Computed values

[HSE06 on r2SCAN geometries] a-InGaZnO4 (low density, 5.53 g/cc), Zn atom (neighbours O at 1.90, 1.94, 2.03 and 2.09 Å; nearest metal In at 2.92 Å; 4.38 Å from the defect) at an O vacancy holding one H (charge 0; as H on metal; the missing O was bonded to 2 In, 1 Ga and 1 Zn; nearest metals Zn at 1.6 Å, In at 2.1 Å, In at 2.7 Å, Ga at 3.2 Å and Zn at 3.5 Å) (remark: not checked against measurements; a learned potential made the glass; the isotropic part lacks core polarization; this form is never the stable one in HSE06): zinc-67 isotropic hyperfine constant = 4.9 MHz, principal ⁶⁷Zn HFCC (smallest in magnitude) = 4.5 MHz, intermediate-magnitude principal component of the zinc-67 hyperfine interaction = 4.5 MHz, largest-magnitude principal value of the ⁶⁷Zn hyperfine tensor = 5.6 MHz